Simulation summary

PET-OMat-S (machine-learned potential) run on CsRbPtCl₆ [F4̄3m, cubic] finished: V/N = 31.4 Å^3/atom
LDA run on shcherbinaite (divanadium pentoxide), (010) surface, 11.7 Å film finished: E_vac − E_CBM = 5.86 eV [measured: V2O5 (Pmmn): electron affinity 6.46 eV]